First-principles data

| Formula | System | Method | Remark | Result |
|---|---|---|---|---|
| gallium zinc oxide (amorphous, 5 Ga per 1 Zn) | Ga atom (bonded to 5 O; 3.08 Å from the defect) at an O vacancy holding one H (charge +1; as H on metal; the missing O was bonded to 3 Ga; nearest metals Ga at 1.7 Å, Ga at 2.7 Å, Ga at 2.8 Å, Ga at 3.1 Å and Ga at 3.4 Å) | DFT-r2SCAN | such values missed their lab check; a learned potential made the glass | ⁷¹Ga quadrupolar coupling constant C_Q 16.0 MHz; quadrupole asymmetry parameter η 0.57 |
| gallium zinc oxide (amorphous, 2 Ga per 1 Zn) | Ga atom (bonded to 4 O and 1 H; to 4 O without the defect; 1.75 Å from the defect) at an O vacancy holding one H (charge -1; as H on metal; the missing O was bonded to 2 Ga and 2 Zn; nearest metals Ga at 1.8 Å, Zn at 2.1 Å, Zn at 2.1 Å, Ga at 2.4 Å and Ga at 3.3 Å) | LAK on r²SCAN geometries | such values missed their lab check; a learned potential made the glass; metals trap two of the electrons; includes a lasting rearrangement of the glass | ⁷¹Ga quadrupolar coupling constant C_Q 6.6 MHz |
| Ga₂O₃ in the amorphous state | Ga atom (bonded to 4 O; 3.32 Å from the defect) at an O vacancy holding one H (charge -1; as H on metal; the missing O was bonded to 3 Ga; nearest metals Ga at 1.9 Å, Ga at 1.9 Å, Ga at 2.0 Å, Ga at 2.6 Å and Ga at 3.2 Å) | HSE06 on r²SCAN geometries | such values missed their lab check; a learned potential made the glass; metals trap two of the electrons | ⁷¹Ga quadrupolar coupling constant C_Q -27.7 MHz |
| gallium zinc oxide (amorphous, 1 Ga per 1 Zn) | Ga atom (bonded to 4 O; 3.84 Å from the defect) at interstitial H (charge +1; as a hydroxyl; nearest metals Ga at 2.3 Å, Ga at 2.3 Å, Zn at 2.4 Å, Ga at 2.7 Å and Zn at 3.0 Å) | HSE06 on r²SCAN geometries | such values missed their lab check; a learned potential made the glass; includes a lasting rearrangement of the glass | ⁷¹Ga quadrupolar coupling constant C_Q 12.5 MHz |